{"compound": "SnPb2CdS4", "space_group": "P4/mmm", "method": "BLYP", "remark": "doubtful: the cell and its end members may not have kept one structure", "ΔH_mix relative to Sn3CdS4 (Pm-3m) and Pb3CdS4 (Pm-3m) [meV atom⁻¹]": 1.773}